## hexagonal ordered Ta$_{0.5}$Nb$_{0.5}$N [P$\bar{6}$m2], (11$\bar{2}$0)-oriented surface, d$_{slab}$ = 7.4 Å
DFT-PBE results
work function: 4.3 eV

## cubic CoFe [Pm$\bar{3}$m], (110)-oriented surface, d$_{slab}$ = 7.9 Å
DFT-PBEsol results
work function: 5.0 eV

## orthorhombic distrontium silicide, (010)-oriented surface, d$_{slab}$ = 7.7 Å
DFT-PBE results
work function: 2.7 eV

## monoclinic RuCoAl$_{2}$ [P2$_{1}$], (001)-oriented surface, d$_{slab}$ = 4.7 Å
DFT (LDA) results
work function: 4.5 eV

## Pt2Mo-type VNi2 [Immm], (100) surface, 6.3 Å film
DFT-PBE results
work function: 4.4 eV

## bismuth, (0001) film, thickness ~8 Å, In replacing the outermost Bi atoms
DFT-PBEsol results
work function: 3.9 eV

## tetragonal Co$_{2}$HfSi$_{2}$ [I4/mmm], (100)-oriented surface, d$_{slab}$ = 5.5 Å
DFT-PBE results
work function: 4.5 eV

## AuTl2 [I4/mcm], (101) surface, 11.4 Å film
optB88-vdW results
work function: 3.6 eV

## 1T-titanium diselenide [P$\bar{3}$m1], sheet, 3 ML
DFT (LDA) results
work function: 5.5 eV

## rhombohedral iron palladium [R$\bar{3}$m], (11$\bar{2}$0)-oriented surface, d$_{slab}$ = 9.5 Å
revPBE results
work function: 4.0 eV

## HfZrN2 [I41/amd], (001) surface, 9.1 Å film
DFT-PBEsol results
work function: 2.2 eV

## monoclinic tetratantalum hafnium pentacarbide [C2/m], (100)-oriented surface, d$_{slab}$ = 13.7 Å
DFT-r2SCAN results
work function: 4.5 eV

## titanium, (10-10) film, thickness ~10 Å, Al replacing the outermost Ti atoms
DFT-PBEsol results
work function: 4.7 eV

## NiAs-type zirconium monotelluride, (10$\bar{1}$0)-oriented surface, d$_{slab}$ = 6.4 Å
DFT-PBEsol results
work function: 3.8 eV

## Ta$_{3}$CrTe$_{3}$Se$_{5}$, sheet
DFT-r2SCAN results
remark: doubtful
work function: 4.9 eV

## Ga13C2, (0001) film, about 12 Å thick, with In for the outermost Ga
revPBE results
work function: 3.2 eV

## orthorhombic LaYTe$_{6}$ [Amm2], sheet, 2 ML
PBE+D3(BJ) results
work function: 4.9 eV

## tetragonal TiNbO$_{4}$ [I$\bar{4}$m2], (100)-oriented surface, d$_{slab}$ = 3.9 Å
DFT-PBE results
work function: 3.9 eV

## rhombohedral TiNiSi$_{4}$ [R$\bar{3}$m], (11$\bar{2}$0)-oriented surface, d$_{slab}$ = 7.3 Å
DFT (LDA) results
work function: 4.7 eV

## AlNbN2 [R-3m], (11-20) surface, 5.8 Å film
DFT (LDA) results
work function: 4.1 eV

## PdNi, (110) film, about 9 Å thick ({100} on the underlying cubic axes), with Pt for the outermost Pd
DFT-PBEsol results
work function: 5.4 eV

## SiWO4 [Cmmm], (100) surface, 9.5 Å film
DFT-PBE results
work function: 5.3 eV

## ScNbGa2 [P4/mmm], (110) surface, 8.2 Å film
DFT-PBE results
work function: 3.8 eV

## orthorhombic LaCoAl$_{4}$ [Pmma], (001)-oriented surface, d$_{slab}$ = 20.8 Å
DFT-PBE results
work function: 3.1 eV

## orthorhombic ordered Zr$_{0.5}$Ti$_{0.5}$Si$_{2}$ [Pmmn], (010)-oriented surface, d$_{slab}$ = 7.2 Å
DFT-PBEsol results
work function: 4.3 eV

## La, (0001) film, about 12 Å thick
DFT (LDA) results
work function: 3.5 eV

## orthorhombic NbPSe [Immm], (001)-oriented surface, d$_{slab}$ = 12.4 Å
DFT-r2SCAN results
work function: 5.1 eV

## orthorhombic cobalt monoboride [Pnma], (100)-oriented surface, d$_{slab}$ = 10.2 Å
DFT (LDA) results
work function: 4.3 eV

## orthorhombic Ti$_{2}$HfCN$_{2}$ [Imm2], (010)-oriented surface, d$_{slab}$ = 6.5 Å
DFT-PBEsol results
work function: 3.1 eV

## rock salt scandium nitride, (110)-oriented surface, d$_{slab}$ = 11.1 Å
DFT (LDA) results
work function: 3.5 eV

## In2SbBi [P4mm], sheet, 2 layers
vdW-DF-cx results
remark: doubtful
work function: 4.1 eV

## cubic MgAg$_{2}$Al [Fm$\bar{3}$m], (110)-oriented surface, d$_{slab}$ = 6.9 Å
DFT-PBE results
work function: 4.2 eV